- Rh(cyclo[CH2CH2CHCHCH2CHCHCH])(EtCp) adsorbed on Rh(111): rev-vdW-DF2 Bader net charge Q_ads -0.13 e, adsorption-induced work function change at a coverage of one adsorbate per 1.57 nm² -1.34 eV, highest harmonic wavenumber of the adsorbate 3075 1/cm
- Al(CH3)3Br adsorbed on Mo(321): rev-vdW-DF2 (remark: some starts fell apart, so it may be short-lived) Bader net charge Q_ads -0.65 e, adsorption-induced work function change at a coverage of one adsorbate per 1.11 nm² -0.20 eV, highest harmonic wavenumber of the adsorbate 3010 1/cm
- HF adsorbed on α-quartz SiO2(10-10) with 7.6 vicinal silanols per nm², coverage 0.76 per nm², intact: r2SCAN+rVV10 sum of the net atomic Bader charges over the adsorbate -0.03 e, E_vac(after adsorption) − E_vac(before adsorption) 0.18 eV
- HCO adsorbed at the (011) face of IrSi with Si termination (axis convention b < a < c): rev-vdW-DF2 Bader net charge Q_ads -0.62 e, adsorption-induced work function change at a coverage of one adsorbate per 1.57 nm² -0.09 eV, highest harmonic wavenumber of the adsorbate 2962 1/cm
- HBr on Ge(100)-(2×1) where every dimer carries one OH on one atom and one H on the other, the OH always on the same side of the row, coverage 0.78 per nm², intact: r2SCAN+rVV10 (remark: at best metastable, as a reacted form is lower in r2SCAN+rVV10) sum of the net atomic Bader charges over the adsorbate 0.00 e, E_vac(after adsorption) − E_vac(before adsorption) 0.08 eV
- bromine adatom on the clean RuAl (110) surface, coverage 1.00 per nm²: r2SCAN+rVV10 sum of the net atomic Bader charges over the adsorbate -0.44 e, work function change upon adsorption 0.07 eV, adsorbate magnetic moment, Hirshfeld spin analysis, magnitude 0.00 Bohr magnetons
- N adatom on Ir(111) precovered with 3.9 NH per nm², 1.03 nm² cell: rev-vdW-DF2 (remark: the layer rearranges into a lower form than its reference; the search may have missed a lower arrangement of the layer) Bader net charge Q_ads -0.76 e, adsorption-induced work function change 0.04 eV, highest harmonic wavenumber of the adsorbate 547 1/cm
- Si2Cl6 adsorbed on bare Si(100), with buckled dimers (p(2×2)), coverage 0.85 per nm², intact: r2SCAN+rVV10 (remark: at best metastable, as a reacted form is lower in r2SCAN+rVV10) sum of the net atomic Bader charges over the adsorbate -0.83 e, E_vac(after adsorption) − E_vac(before adsorption) 0.28 eV
- atomic Cl/Ru(10-10), clean surface, coverage 1.09 per nm²: r2SCAN+rVV10 sum of the net atomic Bader charges over the adsorbate -0.48 e, work function change upon adsorption 0.20 eV, adsorbate magnetic moment, Hirshfeld spin analysis, magnitude 0.00 Bohr magnetons
- Ti(CH3C(CH2)CH3)(N(CH3)2)2Cl adsorbed on Al-terminated Al3Ti(110): rev-vdW-DF2 Bader net charge Q_ads -2.34 e, adsorption-induced work function change at a coverage of one adsorbate per 1.87 nm² -0.42 eV, highest harmonic wavenumber of the adsorbate 3024 1/cm
- NH2 adsorbed on Si-terminated Mo3Si(110): rev-vdW-DF2 Bader net charge Q_ads -0.69 e, adsorption-induced work function change at a coverage of one adsorbate per 1.35 nm² -0.32 eV, highest harmonic wavenumber of the adsorbate 3437 1/cm
- SiH₂ adsorption complex on clean Co(0001), coverage 1.19 per nm², intact: r2SCAN+rVV10 sum of the net atomic Bader charges over the adsorbate 0.10 e, work function change upon adsorption -0.32 eV, adsorbate magnetic moment, Hirshfeld spin analysis, magnitude 0.09 Bohr magnetons
- monatomic hydrogen adsorbed on the (111) facet of NiSi terminated by both Ni and Si after adsorption of 7.8 silicon atoms per square nanometer, 1.16 nm² cell: rev-vdW-DF2 (remark: the surface itself rearranges) Bader net charge Q_ads -0.62 e, adsorption-induced work function change -0.11 eV, highest harmonic wavenumber of the adsorbate 2028 1/cm
- MeSH adsorbed on bare RuO2(110), coverage 0.85 per nm², intact: r2SCAN+rVV10 (remark: the slab's magnetism is unchecked; the slab's magnetism is probably much exaggerated; at best metastable, as a reacted form is lower in r2SCAN+rVV10) sum of the net atomic Bader charges over the adsorbate 0.25 e, work function change upon adsorption -0.64 eV, adsorbate magnetic moment, Hirshfeld spin analysis, magnitude 0.00 Bohr magnetons
- TiF₂ surface species on C54-TiSi₂(131) with Si and Ti in the outermost layer (axis lengths a < b < c): rev-vdW-DF2 Bader net charge Q_ads -0.05 e, adsorption-induced work function change at a coverage of one adsorbate per 1.11 nm² -0.05 eV, highest harmonic wavenumber of the adsorbate 500 1/cm
- CH₃F(ads) on a-HfO₂, OH site density 6.7 /nm², coverage 0.84 per nm², intact: r2SCAN+rVV10 (remark: one small patch, and a learned potential made the glass) sum of the net atomic Bader charges over the adsorbate -0.01 e, E_vac(after adsorption) − E_vac(before adsorption) -0.19 eV
- CHCHCHCHCHCH adsorbate on γ-phase TiAl(110) with Al termination: rev-vdW-DF2 Bader net charge Q_ads -4.04 e, adsorption-induced work function change at a coverage of one adsorbate per 1.37 nm² -0.39 eV, highest harmonic wavenumber of the adsorbate 3030 1/cm
- trimethylchlorosilane (TMCS) adsorbed on clean Cu(111), coverage 1.14 per nm², intact: r2SCAN+rVV10 sum of the net atomic Bader charges over the adsorbate -0.01 e, work function change upon adsorption -1.16 eV
- CO₂ on H-terminated 4H-SiC(0001), all top-layer Si dangling bonds capped by H, coverage 1.02 per nm², intact: r2SCAN+rVV10 sum of the net atomic Bader charges over the adsorbate -0.02 e, E_vac(after adsorption) − E_vac(before adsorption) 0.00 eV
- MeOH adsorbed on TiN(111), with a full layer of O in the places of the next N, and H on one O in three, coverage 1.08 per nm², intact: r2SCAN+rVV10 (remark: an idealized termination) sum of the net atomic Bader charges over the adsorbate 0.02 e, work function change upon adsorption 0.01 eV
- GaMe adsorbed on hydroxylated α-Al2O3(0001), with 15.3 bridging OH per nm², coverage 0.73 per nm², intact: r2SCAN+rVV10 sum of the net atomic Bader charges over the adsorbate 0.04 e, E_vac(after adsorption) − E_vac(before adsorption) 0.52 eV
- Pt(PF₃)₃ adsorbed at the (011) face of PtSi with Si termination (axis convention b < a < c): rev-vdW-DF2 Bader net charge Q_ads -0.29 e, adsorption-induced work function change at a coverage of one adsorbate per 1.58 nm² -0.01 eV, highest harmonic wavenumber of the adsorbate 851 1/cm
- HCl on mixed Cl/NH-terminated β-Si₃N₄(0001), 6.0 Cl and 6.0 NH per nm², coverage 0.67 per nm², intact: r2SCAN+rVV10 sum of the net atomic Bader charges over the adsorbate -0.01 e, E_vac(after adsorption) − E_vac(before adsorption) 0.23 eV